Simulation summary

When the gas-phase ligand-exchange reaction Sb(N(CH3)2)3 + Si2H6 → SbH(N(CH3)2)2 + CH3N(CH3)SiH2SiH3 is calculated with ωB97M-V//ωB97X-D3(BJ) (remark: not checked against measurements), the singlet TS enthalpy relative to isolated reactants (T = 298 K) is 52.1 kJ mol⁻¹.
When an O atom (bonded to 4 In; 3.61 Å from the defect) at interstitial H (charge -1; as a hydroxyl; nearest metals In at 2.6 Å, In at 2.7 Å, In at 2.8 Å, In at 3.5 Å and In at 3.6 Å) in In2O3 in the amorphous state is calculated with LAK on r2SCAN geometries (remark: such values missed their lab check; a learned potential made the glass; the structure isn't a minimum in HSE06; it may ionize in a larger cell; metals trap two of the electrons, and in HSE06 such forms are almost never as stable as charge +1; includes a lasting rearrangement of the glass; the sign means little, as η is near 1), the ¹⁷O quadrupole coupling constant (C_Q) is -2.38 MHz.
When Ir diffusing by the vacancy mechanism in NbN (P-6m2, hexagonal) (occupying the Nb lattice site, associated with a missing Nb atom) is calculated with r2SCAN, the net atomic charge of Ir from Bader analysis, lowest-energy state is 0.33 e, the magnetic moment of Ir in the lowest-energy state is 0 μ_B, the relaxation volume in the lowest-energy state is -3.0 Å3 and the minimum Ir-N distance in the ground state is 1.95 Å.
When V_O near the SiO2/4H-SiC(1-100) interface (3.1 Å into the amorphous SiO2 from interface 1, at a site bonded to 2 Si, Fermi level at the VBM of 4H-SiC, against O2 molecules) is calculated with r2SCAN (remark: one site in one model; not checked against measurements), the defect formation energy in charge state 0 is 5.85 eV.
We ran r2SCAN on r2SCAN+rVV10 geometries on an Al atom (in CH3AlCl2; bonded to C and 2 Cl, and to 2 Si and 2 Ti of the surface) of reacted AlMeCl2 (inserted into a surface bond) on bare (001) surface of C54-TiSi2 (at a coverage of 0.64/nm²) (remark: the thin slab distorts; the surface is metastable, as it has a lower form; other products may be lower) and found that its Bader charge on Al in the ground state is 2.08 e, its Al Bader charge (core-hole state, incl. hole charge) is 1.23 e and its core-hole-induced increase in the adsorbate's Bader electron count (overestimates CT) is 1.53.
When F on O's site next to a vacancy of Sc in cubic Sc2O3 (Ia-3) (charge -2, on the Sc site with 6 O at 2.12 Å) is calculated with r2SCAN, the O Bader charge (mean of 2 atoms, 3.4 Å from defect centre) is -1.38 e, the net atomic charge from Bader analysis for one O atom 3.5 Å from the center of the defect is -1.31 e, the net atomic charge from Bader analysis for one Sc atom 3.5 Å from the center of the defect is 2.06 e and the Sc Bader charge (mean of 2 atoms, 4.1 Å from defect centre) is 2.06 e.
When the band of the wag of NH2 bonded to Si (mixed with the motion of the slab's own bonds; 6 modes per cell) on β-Si3N4(10-10) with 4.5 NH2/nm² and 4.5 NH/nm² (cell area 1.3 nm²) is calculated with HSE06-D3(BJ) (remark: such values missed their lab check in r2SCAN+rVV10; less sure, as it couples to atoms that were held), the harmonic freq. (intensity-weighted avg.) is 713 cm^-1.
When the reaction O-Al(iBu)2* + NH3 → O-Al(iBu)(NH2)* + isobutane (co-reactant's ligand exchange; following O-H* + Al(iBu)3 → O-Al(iBu)2* + isobutane; the grafted Al is bonded to one O and one OH of the surface) on α-cristobalite SiO2(101) with a single-silanol density of 4.9 nm⁻² (1.63 nm² supercell) is calculated with r2SCAN+rVV10, the vacuum-referenced highest occupied level of the reacted slab once any volatile product has desorbed is -6.54 eV, the post-reaction slab LUMO (vs. vacuum, any volatile product removed) is -1.27 eV and the Δμ_z per cell (z outward, surface after the step minus surface before, any gaseous product removed) is 0.49 e Å.
We ran ωB97M-V/SMD//B3LYP-D4 on the aqueous cleavage of the V-O bond of VO(OH)2-OVO(OH)2 (a cluster model of V2O5) by HF (3 further explicit waters, etchant at 1 mol/L, a path on which the metal first binds the new group) (remark: this method missed its lab check; includes the metal's uptake of water; the metal may hold too few waters; forms with a further bridge, which can be much lower, were left out) and found that its ΔG(separated reactants → product complex) at 25 °C is 30.3 kJ mol⁻¹.
When the ligand transfer F* + B(OCH3)3 → OCH3* + BF(OCH3)2, which hands OCH3 to a top Zn atom (originally bonded to 4 F and 1 O) on fluorine-passivated wurtzite ZnO(10-10) with 11.9 fluorine atoms per nm² (1.34 nm² surface cell) is calculated with RPBE//r2SCAN+rVV10 (remark: not checked against measurements; the surface is metastable, as it has a lower form), the binding energy of the reactant on the surface before reaction (negative if bound) is 0.64 eV, the reaction energy ΔE = E(separated products) − E(separated reactants) is -0.04 eV, the reaction energy with products still adsorbed, relative to the separated reactants is 1.26 eV and the desorption energy of the product molecule is -1.30 eV.
We ran HSE06 on the N-Sn pair (N_i–Sn_Hf) in monoclinic HfO2 (P21/c, monoclinic) (lowest-energy configuration for each charge state) (remark: not checked against measurements) and found that its shift of the defect formation energy on -1.5% hydrostatic volume change, q = -1, Fermi level pinned at the valence band maximum is 73 meV, its shift of the defect formation energy on +1.5% hydrostatic volume change, q = -1, Fermi level pinned at the valence band maximum is -61 meV, its formation energy at -2% (001) biaxial strain relative to the unstrained crystal, charge state -1, Fermi level at the valence band maximum is 342 meV, its formation energy at +2% (001) biaxial strain relative to the unstrained crystal, charge state -1, Fermi level at the valence band maximum is -280 meV, its formation energy change ΔE_form at the VBM for defect charge -1 (uniaxial stress ∥ [100], -1% strain) is 38 meV and its formation energy change ΔE_form at the VBM for defect charge -1 (uniaxial stress ∥ [100], +1% strain) is -36 meV.
When the Nb-Ge pair (NbZr–GeZr) in monoclinic ZrO2 (P21/c, monoclinic) (charge 0, spin 1/2, about C1 symmetry, nucleus: O with 1 Nb at 2.07 Å and 2 Zr at 2.11 to 2.20 Å, 2.6 Å from the atom with the most spin) is calculated with HSE06 (remark: this charge is never the stable one), the p contribution to the site's PAW-sphere spin magnetisation is 0.033 electrons.
When SiH3CH3(ads) → CH3(ads) + SiH3(ads) on the Si-terminated (111) surface of CoSi2 at a CO precoverage of 3.6 nm⁻² (surface cell area 1.12 nm²) is calculated with harmonic transition-state theory on optB88-vdW//rev-vdW-DF2 (remark: the same calculation in rev-vdW-DF2 missed its lab check on clean surfaces' barriers), the lg(k_fwd/s⁻¹) at 200 °C is -7.3, the lg(k_fwd/s⁻¹) at 300 °C is -4.0, the lg(k_fwd/s⁻¹) at 400 °C is -1.8, the 300 °C reverse rate constant per site at unit coverages, log10(k/s⁻¹) is -5.7 and the log10 of the reactive sticking coefficient at 300 °C, neglecting site blocking by the layer is -15.5.
When AsH3 adsorbed on bare Ta(110) (coverage 0.81 per nm², reacted: split into As (on Ta) and 3 × H (on Ta), 3 As-H bonds opened) is calculated with r2SCAN+rVV10, the nonlocal correlation contribution to the adsorption energy (dispersion) is -0.29 eV.
We ran ωB97M-V//ωB97X-D3(BJ) on the gas-phase dissociation Ti(NMe2)4⁺ → Ti(NMe2)3 + NMe2⁺ (rearranged) (remark: not checked against measurements) and found that its energy change on dissociation at 0 K is 2.20 eV.
We ran LAK on r2SCAN geometries on an O atom (bonded to 1 In, 1 Ga and 1 Zn; 3.14 Å from the defect) at an O vacancy (charge +2; the missing O was bonded to 2 In and 1 Ga; nearest metals Ga at 1.8 Å, In at 2.4 Å, In at 2.6 Å, Zn at 3.2 Å and In at 3.5 Å) in amorphous In-Ga-Zn oxide (In:Ga:Zn = 5:1:6) (remark: such values missed their lab check; a learned potential made the glass) and found that its ¹⁷O quadrupole coupling constant (C_Q) is 4.14 MHz.
When a surface Ga atom (bonded to 3 O, and to C of the adsorbate; 0.1 Å above the adsorbate-free surface's top heavy atom) beside reacted ZnEt2 (split into C2H5Zn (on Ga and O) and C2H5 (on Ga)) on clean β-Ga2O3(010) surface (at a coverage of 0.73/nm²) is calculated with r2SCAN ΔSCF on r2SCAN+rVV10 geometries (remark: its lab check passed, but had no case like this; the surface is metastable, as it has a lower form; other products may be lower), the Ga 2p3/2 BE shift from the substrate signal is -0.45 eV, the initial-state contribution to the substrate-referenced gallium 2p3/2 binding-energy shift is -0.25 eV and the Ga 2p3/2 final-state shift vs. the substrate line is -0.20 eV.
When Se-doped Ge (Fd-3m, 3.12 at.% substitutional Se, 1.4×10²¹ cm⁻³) (regularly spaced neutral dopants, constrained to the pristine r2SCAN cell, no SO coupling, CBM assigned to the L point) is calculated with HSE06 on r2SCAN geometries (remark: not checked against measurements; the band edge that is followed isn't the host's outermost in this method), the calculated intrinsic band gap of the host material is 0.733 eV.
When a short-circuited Mo(110)/Hf0.5Zr0.5O2(001)/Mo(110) capacitor with a polar Pca2_1 film (8 cation planes thick, ordered alloy, bcc Mo strained to fit the film, abrupt single-domain model, polarization counted from cubic fluorite, with Mg in place of all the outermost cations and 1 O removed for each outermost cation at its top interface, polarized toward the top interface) is calculated with r2SCAN+rVV10 (remark: not checked against measurements; the film became distorted at an interface), the through-thickness electric field in the film (positive along P, negative against it) is 3.6 MV/cm.
When the reaction CoCp2(g) + 2 Si2Cl6(g) + H2(g) → CoSi(s) + 3 SiCl4(g) + 2 CpH(g) is calculated with ωB97M(2) with measured sublimation enthalpies and rev-vdW-DF2's formation energy of the solid (remark: the same calculation in ωB97M-V missed its lab check), the ΔH_rxn(298 K) is -0.70 eV.
We ran rev-vdW-DF2 on CH3CH2I* → CH2CH2I* + H* on Ir(111) precovered with 2.9 PF3/nm² (surface cell area 1.03 nm²) (remark: this method missed its lab check on clean surfaces' barriers; any barrier to entering the layer is left out) and found that its TS energy vs. gas-phase reactant is -0.18 eV.
When the band of the symmetric C-H stretch of CH3 bonded to three Mo (one mode per cell) at the reacting site after the step NMe2* → NMe* + CH3* (earlier: NMe2 is adsorbed alone) on pristine Mo(110) (cell area 1.1 nm²) is calculated with PBEsol (remark: such values missed their lab check in r2SCAN+rVV10; the product may have lower forms), the harmonic wavenumber is 2618 cm^-1.
We ran r2SCAN on an O atom (bonded to 3 In and 2 Zn at 2.09 to 2.61 Å) in amorphous In-Zn oxide (In:Zn = 5:1) (defect-free, quenched sample 3) (remark: such values missed their lab check; a learned potential made the glass) and found that its ¹⁷O quadrupole coupling constant (C_Q) is 2.05 MHz and its EFG tensor asymmetry is 0.39.
When C at the Σ17 (530)[001] symmetric tilt grain boundary in bcc W (one solute atom per 0.88 nm²) is calculated with PBEsol (remark: only its sign in r2SCAN was checked against measurements), the change in Griffith work of interfacial separation per solute atom (Rice-Wang, negative if embrittling), solute at the energetically preferred site on either fracture surface is -0.57 eV.
We ran r2SCAN ΔSCF on r2SCAN+rVV10 geometries on a surface O atom (bonded to H and 3 Mg, and to In of the adsorbate; donating 2 H bonds to O; 0.2 Å above the adsorbate-free surface's top heavy atom) beside intact adsorbed InMe3 on hydroxylated MgO(111), with 13.1 bridging OH per nm² (coverage 1.09 per nm²) (remark: its lab check passed, but had no case like this) and found that its E_B(O 1s) (adsorbate-free surface E_vac = 0, calibrated to one experimental line) is 534.34 eV, its O 1s BE shift from the substrate signal is 2.11 eV, its initial-state contribution to the substrate-referenced oxygen 1s binding-energy shift is 1.92 eV and its O 1s final-state shift vs. the substrate line is 0.19 eV.
When the dissociation of adsorbed SiH2I2 into adsorbed SiH2I and I on Br-covered, Si-terminated tetragonal MoSi2(112) (6.5 Br nm⁻²) (surface cell area 1.24 nm²) is calculated with rev-vdW-DF2 (remark: this method missed its lab check on clean surfaces' barriers; the layer has a lower arrangement that the search missed; the barrier may be too high, as the path starts above the reactants' lowest state; the surface itself rearranges; the layer rearranges into a higher form than its reference, and a lower one may exist; it binds differently on the clean surface), the ΔE_a,app (covered − clean), with gas-phase reference states is 2.12 eV.
We ran r2SCAN+rVV10 on a shorted capacitor of wurtzite ZnO (0001) between C-ended TiC(111) electrodes (8 cation planes thick, rock-salt TiC strained to fit the film, abrupt single-domain model) (remark: not checked against measurements; the electrode is strained by up to 5.7%; an electrode reconstructed) and found that its ε_zz at the film center (relative to bulk at the same in-plane lattice) is 0.1 %.
We ran HISS on an O vacancy with added NH near the interface of amorphous La2O3 on amorphous SiO2 (1.8 Å into the amorphous La2O3 from interface 1) (remark: one site in one model; the passivant doesn't stay bonded at the defect; includes a wider rearrangement of the stack; an unsure charge correction; the same calculation in HSE06 missed its lab check) and found that its Fermi level above the amorphous La2O3 VBM at which charge states +6 and +4 have equal formation energy is 2.29 eV and its Fermi level above the amorphous La2O3 VBM at which charge states +4 and 0 have equal formation energy is 2.79 eV.
We ran RPBE//rev-vdW-DF2 on the elementary step Ru(dmbd)(CO)3* → Ru(CO)3* + dmbd* on the Ru(10-15) surface (dmbd: 2,3-dimethylbutadiene) (remark: it probably has a faster way to split; DFT didn't follow the whole path) and found that its energy barrier for the surface reaction from the adsorbed initial state is 0.59 eV and its TS energy vs. gas-phase reactant is -1.30 eV.
When O on C's site next to interstitial H in 4H-SiC (P63mc) (on the quasi-cubic site of C, net spin 0 μB at charge +1 and 1 μB at charge 0, in a metastable form at charge +1) is calculated with DD-r2SCAN (remark: such values missed their lab check), the reorganization energy in charge state +1, from the optimized geometry of charge state 0 is 0.49 eV, the Huang–Rhys factor in charge state +1, starting from the geometry of charge state 0 is 9.7, the effective phonon energy ħΩ in charge state +1, along the +1/0 configuration coordinate is 45 meV, the reorganization energy in charge state 0, from the optimized geometry of charge state +1 is 0.45 eV, the Huang–Rhys factor in charge state 0, starting from the geometry of charge state +1 is 8.7 and the effective phonon energy ħΩ in charge state 0, along the +1/0 configuration coordinate is 45 meV.
When a Ga atom (bonded to 4 O; 3.95 Å from the defect) at an O vacancy holding one H (charge -1; as H on metal; the missing O was bonded to 2 In and 1 Ga; nearest metals Ga at 1.9 Å, In at 2.3 Å, In at 2.5 Å, In at 3.6 Å and Ga at 3.7 Å) in amorphous In-Ga-O with In:Ga = 1:1 is calculated with r2SCAN (remark: not checked against measurements; a learned potential made the glass; it may ionize in a larger cell; metals trap two of the electrons, and in HSE06 such forms are almost never as stable as charge +1; without the cell's charged background, about 0.2 eV higher per unit of positive charge; with the core hole its sign may differ), the ΔE_B(Ga 1s, initial state) with respect to the pristine-film Ga average is 0.07 eV and the initial-state contribution to the Ga 1s binding energy shift, referenced to the same atom with no defect present is -0.11 eV.
When amorphous-phase Ni2Si (melt-quenched, collinear ferromagnetic initialisation) is calculated with LDA on PBEsol geometries (remark: a learned potential made the glass), the average size of the atomic magnetic moments is 0.00 μ_B and the largest per-atom magnetic moment in magnitude is 0.00 μ_B.